First-principles data

Calculations on [Hg(C10H12N2O8)(H2O)]2- in aqueous media (distorted capped trigonal prismatic, singlet, ligand bound by 2 amine N and 4 carboxyl O; ligand, in any protonation state: ethylenediaminetetraacetate) with B3LYP-D4/C-PCM with no outer waters yield a largest harmonic wavenumber of 3811 cm-1.

With DFT-HSE06, we obtain for the Se_Si–Ni_i center in Si (charge +1, spin 1/2, about Cs symmetry, nucleus: Si with 3 Si at 2.33 to 2.35 Å and 1 Se at 2.46 Å, 4.14 Å from the atom with the most spin) (remark: probably depends on the cell's size; the isotropic part lacks core polarization) a ²⁹Si isotropic hf coupling (A_xx + A_yy + A_zz)/3 of -18.2 MHz and an axial spin-dipolar term b of the ²⁹Si A-tensor (A∥ = a_iso + 2b) of -11.0 MHz.

Calculations on the aqueous oxidation of the Si-Si bond of SiF3-SiH3 (a silicon cluster model) by H2O2 with F⁻ (nonconcerted oxidation, 3 additional explicit H₂O, 1 M preformed etchant complex) with ωB97M-V/SMD//B3LYP-D4 (remark: this method missed its lab check) yield a Gibbs free energy barrier at 25 °C (largest rise from the reactants or any preceding minimum) of 62.4 kJ mol⁻¹ and a log10 k (Eyring, per bond, k in s⁻¹, 25 °C, 1 M preassociated etchant) of 1.9.

Calculations on the encounter complex in the gas-phase protolytic reaction of SiH2I2 with (CH3)2NNH2 yielding SiHI2NHN(CH3)2 and H2 (spin singlet) with ωB97X-D3(BJ) yield an interatomic distance for the H-H bond made in the reaction of 2.11 Å and a MBO(H–H) for the bond made in the reaction of 0.00.

Calculations on the band of the Pt-C stretch of CH3 bonded to Pt (mixed with the Pt-C stretch of CH3 bonded to two Mo and Pt; one mode per cell) at the reacting site after the step Pt(MeCp)Me3 → Pt(MeCp)Me2* + Me* on bare Mo(110) (1.1 nm² cell) with r²SCAN+rVV10 (remark: not checked against measurements; other bonds also changed, which the equation doesn't show; the product may have lower forms) yield a surface-normal component of the infrared intensity per cell of 1.6 km/mol.

Calculations on V_O with 2 N substituted for 2 adjacent O near the amorphous SiO2/amorphous InGaZnO4 interface (model 2) (a-InGaZnO4 side of interface 1, d = 6.6 Å) with DFT-HSE06 (remark: one site in one model; one charge is only metastable; the glass itself may hold the carrier; involves a charge at which two N have bonded as N2 or its anion; includes a wider rearrangement of the stack; an unsure charge correction; this method missed its lab check) yield a Fermi level above the amorphous InGaZnO4 VBM at which charge states +6 and +5 have equal formation energy of 3.56 eV.

With B2GP-PLYP-D3(BJ)//ωB97X-D3(BJ), we obtain for gaseous MoO (name: molybdenum monoxide) (remark: this method's mean absolute error is over its lab check's limit; a ground state's spin is unsure) an AEA of 1.05 eV.

Calculations on the N_O–N_O center in argutite (GeO2) (charge 0, spin 1, about C2h symmetry, nucleus: O with 3 Ge at 1.86 to 1.91 Å, 2.89 Å from the atom with the most spin, mean of 4 alike) with DFT-HSE06 yield a ¹⁷O isotropic hyperfine coupling constant of 1.39 MHz, an electron–nuclear dipolar coupling constant T for ¹⁷O (A∥ = A_iso + 2T) of 0.15 MHz, an electric quadrupole interaction constant eQV_zz/h of O-17 of 7.85 MHz, an electric field gradient asymmetry parameter of 0.18, a ∫(ρ↑ − ρ↓) dV over the atom's Voronoi cell of -0.004 electrons and a local p-channel spin population (PAW-sphere projection) of -0.003 electrons.

With DFT-r2SCAN, we obtain for the Ti_Hf–N_i center in monoclinic HfO2 (space group P21/c) (charge +2, C1 symmetry, local vibrational mode: the highest of 2) a fraction of the mode's kinetic energy localized on the defect's N atom of 0.62, a fraction of the mode's kinetic energy on one O atom 1.36 Å from the defect N atom of 0.24 and a fraction of the mode's kinetic energy on one O atom 1.37 Å from the defect N atom of 0.14.

Calculations on vanadium (V, which isn't a vacancy) on B's site in BN (space group F-43m) (charge +1, spin 1/2, about D2d symmetry, nucleus: B with 4 N at 1.56 to 1.57 Å, 3.62 Å from the atom with the most spin, mean of 2 alike) with DFT-HSE06 (remark: in a test radical the isotropic part was over 25% off the all-electron value) yield a principal ¹¹B hyperfine coupling constant of smallest magnitude of -0.50 MHz, a middle ¹¹B hyperfine tensor eigenvalue (ordered by magnitude) of -0.51 MHz, a largest-magnitude principal value of the ¹¹B hyperfine tensor of 1.10 MHz and a core-polarization correction to the ¹¹B Fermi-contact hyperfine coupling of 0.00 MHz.

With DFT-r2SCAN, we obtain for Mg on Zr's site next to a vacancy of O in monoclinic ZrO2 (space group P21/c) (charge -2, on the O site with 4 Zr at 2.15 to 2.27 Å) (remark: such values missed their lab check) an initial-state O 1s core-level shift (CLS, binding-energy scale) from pristine bulk for one atom in the shell 3.1 Å from the defect center, higher in value of the shell's 2 site classes of -0.35 eV, an initial-state O 1s BE shift vs. pristine bulk (one atom, 3.2 Å from defect center) of -0.85 eV, an initial-state O 1s BE shift vs. pristine bulk (one atom, 3.4 Å from defect center) of -0.15 eV, an initial-state O 1s BE shift vs. pristine bulk (one atom, 3.5 Å from defect center) of -0.14 eV and an initial-state O 1s BE shift vs. pristine bulk (one atom, 4.3 Å from defect center) of -0.33 eV.

Calculations on Fe_3 on β-Si3N4(10-10) (4.5 NH2 nm⁻² and 4.5 NH nm⁻²) (most stable of the structures adsorbed flat) with r²SCAN+rVV10 (remark: may include a change of the surface itself; an atom lies within the surface; the flat form isn't level) yield a shortest Fe-Fe internuclear distance in the cluster of 2.26 Å, a shortest bond length to surface N of 2.04 Å, a Q_Bader of the cluster of 0.55 e, a m_s of the cluster (Hirshfeld, net) of 8.1 μ_B and an adhesion energy of the cluster to the support, without cluster relaxation energy (positive = attractive) of 2.40 eV.